| formula | space group | system | method | ionization potential [eV] |
|---|---|---|---|---|
| lanthanum aluminum oxide (LaAlO3) | I4/mcm | (100) surface | r2SCAN | 6.42 |
| sodium cobalt platinum oxide (NaCoPtO4) | Pnma | (100) surface, spin-unpolarized | r2SCAN | 4.24 |
| (110)-oriented Li2SiN4S surface | I-4 | - | r2SCAN | 4.10 |
| scandium aluminum oxide (ScAlO3) | P6_3/mmc | (10-10) surface | r2SCAN | 5.81 |
| (10-11)-oriented α-B2O3 surface | P3_121 | - | r2SCAN | 8.47 |
| (10-1)-oriented (ClO2)PF6 surface | C2/c | - | r2SCAN+rVV10 | 9.40 |
| tin tungsten oxide (Sn3WO6) | C2/m | (100) surface | r2SCAN | 6.28 |
| Be2Ge5N8 | P21/m | (100) surface | r2SCAN | 5.78 |
| BaHfSe3 | P63/mmc | (10-10) surface | r2SCAN+U | 4.99 |
| BeSbAs | P41212 | (001) surface | r2SCAN | 5.05 |
| (011)-oriented KAgZn2As2Se6 surface | I222 | - | r2SCAN | 5.11 |
| (010)-oriented Be2ClF7 surface | Ama2 | - | r2SCAN+rVV10 | 9.11 |